{"compound": "In2O3 in the amorphous phase", "system": "In atom (bonded to 5 O at 2.08 to 2.24 Å), pristine, quenched model 1", "method": "LAK on r2SCAN geometries", "remark": "such values missed their lab check, which had only other elements; a learned potential made the glass; the sign means little, as η is near 1", "quadrupole coupling C_Q of ¹¹⁵In [MHz]": -267}